{"formula": "GaAg5Li2", "sg": "Pbam", "xc": "DFT-r2SCAN", "formation energy [eV per atom]": -0.14}
{"formula": "SnCaGeO5", "sg": "P-1", "xc": "DFT-r2SCAN", "density [g/cm³]": 5.06, "cohesive energy [eV/atom]": 5.23}
{"formula": "CsCl-type ZnGd", "xc": "DFT-r2SCAN", "magnetic moment [μB per atom]": 3.87, "experiment": "saturation moment per atom = 3.75 μB (printed per Gd atom)"}
{"formula": "D-type Er2Si2O7", "xc": "r²SCAN+rVV10", "remark": "4f levels left out", "calculated band gap [eV]": 5.56}
{"formula": "NiBi2O6", "sg": "P42/mnm", "xc": "DFT-HSE06", "strength of the strongest infrared line in HSE06 [km/mol per formula unit]": 1992, "strength per volume of all the infrared lines in HSE06 [km/mol per Å³]": 58.53, "share of the strongest infrared line in the strength of all, in HSE06 [%]": 30, "highest vibration at Γ, without the longitudinal shift, in HSE06 [cm⁻¹]": 702}
{"formula": "LiCrBr4", "sg": "P2/c", "case": "temperature: 300", "xc": "r²SCAN+rVV10", "remark": "without scattering by spins", "lattice thermal conductivity in its best direction at 300 K by the Boltzmann equation in r2SCAN [W/(m K)]": 3.63, "mean lattice thermal conductivity with one isotope of each element at 300 K by the Boltzmann equation in r2SCAN [W/(m K)]": 2.16, "lattice thermal conductivity along a at 300 K by the Boltzmann equation in r2SCAN [W/(m K)]": 0.71, "lattice thermal conductivity along b at 300 K by the Boltzmann equation in r2SCAN [W/(m K)]": 2.11, "lattice thermal conductivity along c at 300 K by the Boltzmann equation in r2SCAN [W/(m K)]": 3.63}
{"formula": "Ti2Ge", "sg": "P-62m", "xc": "r²SCAN+rVV10", "lowest plasma frequency of any direction [eV]": 1.62, "highest plasma frequency of any direction [eV]": 4.00, "plasma frequency along a [eV]": 1.62, "plasma frequency along b [eV]": 1.62, "plasma frequency along c [eV]": 4.00, "root-mean-square Fermi velocity [10⁵ m/s]": 2.90}
{"formula": "Y3Si5", "sg": "P-62c", "xc": "r²SCAN, for the best-conducting or the mean polarisation", "remark": "above a zero of ε1 at 0.57 eV that is too damped to count", "energy of the lowest plasmon for the best-conducting or the mean polarisation [eV]": 15.66}